Calculations on potarite (PdHg) (P4/mmm) (+4.5% shear strain between [100] and [001]) with LDA (VWN) yield a near-Fermi-level density of states (DOS, window half-width ≈ 0.2 eV) of 0.275 states/eV per atom and a mean Fermi speed of 9.668 10⁵ m/s.
With r2SCAN, we obtain for SrTa2As2O11 (No. 8) a computed direct gap E_g,dir of 3.638 eV.